Computed values

Compound & Space group & System & Theory & Largest eigenvalue of the on-site force-constant matrix (all other atoms held fixed) [eV/Å²] & on-site force constant along the intermediate principal axis (all other atoms fixed) [eV/Å²] & on-site force constant along the softest direction (all other atoms fixed) [eV/Å²] \\
\hline
4H-SiC & P63mc & O_C-O_i pair, 4H polytype, charge 0, C1 but nearly Cs symmetry, atom: one of the defect's two O, with 2 Si as neighbours & DFT (r2SCAN) & 58.5 & 16.9 & 5.88 \\